## NiB (space group I41/amd)
DFT (r2SCAN) results
density of electronic states g(E) within roughly 0.2 eV on either side of the Fermi level: 0.555 states/eV per atom
shear modulus (VRH average): 116.0 GPa
polycrystalline Young's modulus (Hill): 305.3 GPa
relative energy E$_{rel}$ (reference: Cmcm structure): 17.25 meV per atom
ν (Hill average): 0.315
polycrystalline P-wave velocity: 7.679 km/s

## NbPt (space group Pmma), -1.6% uniaxial strain along [001]
LDA (VWN) results
density of electronic states g(E) within roughly 0.2 eV on either side of the Fermi level: 0.843 states/eV per atom
average electron speed at the Fermi level: 4.142 10⁵ m/s

## cubic HfZrCu$_4$ (space group F-43m, No. 216)
vdW-DF results
density of electronic states g(E) within roughly 0.2 eV on either side of the Fermi level: 1.493 states/eV per atom

## tetragonal TaNi$_6$Sn (space group P4/mmm, No. 123), +2% (110) biaxial strain
EV93 results
density of electronic states g(E) within roughly 0.2 eV on either side of the Fermi level: 0.608 states/eV per atom

## HfTiNb8 (space group Cmmm), +4.5% biaxial strain in the (010) plane
DFT (PBEsol) results
density of electronic states g(E) within roughly 0.2 eV on either side of the Fermi level: 1.427 states/eV per atom
energy difference ΔE with respect to the unstrained lattice: 21.63 meV per atom
mean in-plane stress (negative in compression): 4.764 GPa

## bcc strontium
DFT (LDA) results
density of electronic states g(E) within roughly 0.2 eV on either side of the Fermi level: 1.000 states/eV per atom
average electron speed at the Fermi level: 3.278 10⁵ m/s
shear modulus (VRH average): 8.04 GPa
polycrystalline Young's modulus (Hill): 20.27 GPa
energy relative to fcc: -5.75 meV per atom
ν (Hill average): 0.261
measured: Sr (Fm-3m): shear modulus 6.03 GPa, Young's modulus 15.7 GPa, Poisson's ratio 0.284

## rhombohedral dizirconium carbide (Zr$_2$C) (space group R-3m, No. 166)
r²SCAN+D3(BJ)+SOC results
density of electronic states g(E) within roughly 0.2 eV on either side of the Fermi level: 0.540 states/eV per atom
average electron speed at the Fermi level: 3.964 10⁵ m/s

## tetragonal Cd$_2$YSi$_2$ (space group I4/mmm, No. 139)
vdW-DF2 results
density of electronic states g(E) within roughly 0.2 eV on either side of the Fermi level: 0.294 states/eV per atom